Computed values

θ-tantalum nitride, vacancy-assisted diffusion of substitutional arsenic on nitrogen sites, path: the lowest for long-range travel within one plane; r2SCAN meta-GGA (remark: a rival form or path lies close; a doubtful electronic state; not checked against measurements); pressure derivative of the migration barrier, dE_m/dP 2.0 Å3; strain derivative of the migration barrier for biaxial strain in the (001) plane (tensile positive) -100 meV/%; smallest signed change in migration barrier per unit tensile strain over all orientations, uniaxial stress along [100] -70 meV/%; max. dE_m/dε over orientations (uniaxial stress ∥ [100], tensile ε > 0) 34 meV/%
InP (indium phosphide), diffusion of interstitial titanium, path: the lowest for long-range travel, charge +4; DFT (PBEsol) (remark: the same calculation in r2SCAN missed its lab check); pressure derivative of the migration barrier, dE_m/dP 3.8 Å3; strain derivative of the migration barrier for biaxial strain in the (001) plane (tensile positive) -14 meV/%; smallest signed change in migration barrier per unit tensile strain over all orientations, uniaxial stress along [110] -16 meV/%; max. dE_m/dε over orientations (uniaxial stress ∥ [110], tensile ε > 0) 3 meV/%
rutile SnO2 (space group P42/mnm), Ge migration by the vacancy mechanism, path: the lowest for long-range travel, on Sn's site, paired with a vacancy of Sn, charge -4; HSE06 hybrid DFT (remark: depends on the cell's size; a rival form or path lies close; not checked against measurements); pressure derivative of the migration barrier, dE_m/dP 11.5 Å3; strain derivative of the migration barrier for biaxial strain in the (001) plane (tensile positive) -244 meV/%; smallest signed change in migration barrier per unit tensile strain over all orientations, uniaxial stress along [100] -55 meV/%; max. dE_m/dε over orientations (uniaxial stress ∥ [100], tensile ε > 0) -47 meV/%
cubic scandium oxide (space group Ia-3, cubic), vacancy-assisted diffusion of substitutional magnesium on scandium sites, path: the lowest for long-range travel, charge -4; HSE06 hybrid DFT (remark: the pair may not be bound; a rival form or path lies close; not checked against measurements); pressure derivative of the migration barrier, dE_m/dP 3.6 Å3; rate of change of the diffusion barrier with equibiaxial tensile strain in the (001) plane, lowest value over orientations -181 meV/%; strain derivative of the migration barrier for biaxial strain in the (001) plane (tensile positive), maximum over orientations 86 meV/%; smallest signed change in migration barrier per unit tensile strain over all orientations, uniaxial stress along [110] -95 meV/%; max. dE_m/dε over orientations (uniaxial stress ∥ [110], tensile ε > 0) 56 meV/%
GaAs (gallium arsenide), diffusion of interstitial argon, path: the lowest for long-range travel, charge 0; DFT (PBEsol) (remark: the same calculation in r2SCAN missed its lab check); pressure derivative of the migration barrier, dE_m/dP 4.9 Å3; rate of change of the diffusion barrier with equibiaxial tensile strain in the (001) plane, lowest value over orientations -30 meV/%; strain derivative of the migration barrier for biaxial strain in the (001) plane (tensile positive), maximum over orientations -20 meV/%; smallest signed change in migration barrier per unit tensile strain over all orientations, uniaxial stress along [110] -47 meV/%; max. dE_m/dε over orientations (uniaxial stress ∥ [110], tensile ε > 0) 28 meV/%
Nb (niobium), vacancy-assisted diffusion of substitutional titanium on niobium sites, path: the lowest for long-range travel; RPBE (remark: a rival form or path lies close; an unconfirmed saddle; the same calculation in PBEsol missed its lab check); pressure derivative of the migration barrier, dE_m/dP -0.3 Å3; rate of change of the diffusion barrier with equibiaxial tensile strain in the (110) plane, lowest value over orientations -66 meV/%; strain derivative of the migration barrier for biaxial strain in the (110) plane (tensile positive), maximum over orientations 58 meV/%; smallest signed change in migration barrier per unit tensile strain over all orientations, uniaxial stress along [100] -8 meV/%; max. dE_m/dε over orientations (uniaxial stress ∥ [100], tensile ε > 0) 5 meV/%
rutile GeO2 (space group P42/mnm), Ag migration by the interstitial mechanism, path: the lowest for long-range travel along one line, charge +1; r2SCAN meta-GGA (remark: a rival form or path lies close; not checked against measurements); pressure derivative of the migration barrier, dE_m/dP 1.7 Å3; strain derivative of the migration barrier for biaxial strain in the (001) plane (tensile positive) -46 meV/%; smallest signed change in migration barrier per unit tensile strain over all orientations, uniaxial stress along [100] -60 meV/%; max. dE_m/dε over orientations (uniaxial stress ∥ [100], tensile ε > 0) 36 meV/%
wurtzite beryllium oxide (space group P63mc, hexagonal), diffusion of interstitial bromine, path: the lowest for long-range travel within one plane, charge +1; r2SCAN meta-GGA (remark: a rival form or path lies close; not checked against measurements); pressure derivative of the migration barrier, dE_m/dP -0.7 Å3; strain derivative of the migration barrier for biaxial strain in the (001) plane (tensile positive) -15 meV/%; smallest signed change in migration barrier per unit tensile strain over all orientations, uniaxial stress along [100] -59 meV/%; max. dE_m/dε over orientations (uniaxial stress ∥ [100], tensile ε > 0) 30 meV/%
rhombohedral perovskite lanthanum aluminate, diffusion of interstitial indium, path: the lowest for long-range travel within one plane, charge +1; DFT (PBEsol) (remark: rough, as the host's stress is far from linear; depends on the cell's size; a rival form or path lies close; not checked against measurements); pressure derivative of the migration barrier, dE_m/dP 5.1 Å3; strain derivative of the migration barrier for biaxial strain in the (001) plane (tensile positive) -224 meV/%; smallest signed change in migration barrier per unit tensile strain over all orientations, uniaxial stress along [100] -298 meV/%; max. dE_m/dε over orientations (uniaxial stress ∥ [100], tensile ε > 0) 128 meV/%
GaP (gallium phosphide), diffusion of interstitial silver, path: the lowest for long-range travel, charge +1; DFT (PBEsol) (remark: a rival form or path lies close; not checked against measurements); pressure derivative of the migration barrier, dE_m/dP 3.2 Å3; strain derivative of the migration barrier for biaxial strain in the (001) plane (tensile positive) -19 meV/%; smallest signed change in migration barrier per unit tensile strain over all orientations, uniaxial stress along [110] -25 meV/%; max. dE_m/dε over orientations (uniaxial stress ∥ [110], tensile ε > 0) 6 meV/%
sinoite (disilicon dinitride oxide), diffusion of interstitial boron, path: the lowest for long-range travel along one line, charge +3; r2SCAN meta-GGA (remark: a rival form or path lies close; not checked against measurements); pressure derivative of the migration barrier, dE_m/dP -2.2 Å3; strain derivative of the migration barrier for biaxial strain in the (001) plane (tensile positive) -90 meV/%; strain coefficient of the migration energy under uniaxial tension along [100] -130 meV/%
bixbyite In2O3 (space group Ia-3), Cr migration by the interstitial mechanism, path: the lowest for long-range travel, charge +3; r2SCAN meta-GGA (remark: depends on the cell's size; a rival form or path lies close; not checked against measurements); pressure derivative of the migration barrier, dE_m/dP 5.3 Å3
ZnO (zinc oxide), vacancy-assisted diffusion of substitutional cadmium on zinc sites, path: the lowest for long-range travel, charge -2; DFT (PBEsol) (remark: a rival form or path lies close; not checked against measurements); pressure derivative of the migration barrier, dE_m/dP -0.3 Å3; strain derivative of the migration barrier for biaxial strain in the (001) plane (tensile positive) 5 meV/%; smallest signed change in migration barrier per unit tensile strain over all orientations, uniaxial stress along [100] -9 meV/%; max. dE_m/dε over orientations (uniaxial stress ∥ [100], tensile ε > 0) 7 meV/%